We ran PET-OMat-S+D3(BJ) (machine-learned potential) on ordered Zn0.75Cd0.25Cl2 (R-3m) and found that its G_VRH is 11.10 GPa, its Young's modulus (Voigt–Reuss–Hill average) is 28.89 GPa, its C11 is 68.77 GPa, its C12 is 27.33 GPa, its C13 is 9.29 GPa and its C33 is 24.78 GPa.